First-principles data

rhombohedral indium gallium zinc oxide (R3m), Er replacing Ga, ordered structure, neutral defect, directionally averaged
functional: r2SCAN + T-matrix and Boltzmann transport
remark: this method missed its lab check; the real, disordered material conducts heat much less well
threshold defect concentration (lowering the lattice thermal conductivity at 300 K by 50%): 9.7e+20 cm⁻³

wurtzite zinc oxide (P63mc), Sb replacing Zn, charge state +2, 1 unpaired electron, free-carrier scattering neglected, directionally averaged
functional: r2SCAN + T-matrix and Boltzmann transport
remark: this method missed its lab check on dopants that give free carriers; the defect's scattering is probably a little low; leaves out scattering by the defect's spin or reorientation
threshold defect concentration (lowering the lattice thermal conductivity at 300 K by 10%): 3.1e+18 cm⁻³
threshold defect concentration (lowering the lattice thermal conductivity at 300 K by 50%): 5.5e+19 cm⁻³

bixbyite indium oxide, Au replacing In, In(S6) site, q = 0
functional: HSE06 (partly with r2SCAN force constants) + T-matrix and Boltzmann transport
remark: the same calculation in r2SCAN missed its lab check
threshold defect concentration (lowering the lattice thermal conductivity at 300 K by 10%): 9.2e+19 cm⁻³

zinc-blende ZnSe, In replacing Zn, q = +1, no scattering by free electrons or holes
functional: HSE06 (partly with r2SCAN force constants) + T-matrix and Boltzmann transport
remark: the same calculation in r2SCAN missed its lab check on dopants that give free carriers; the defect's scattering is probably a little low
threshold defect concentration (lowering the lattice thermal conductivity at 300 K by 10%): 7.4e+19 cm⁻³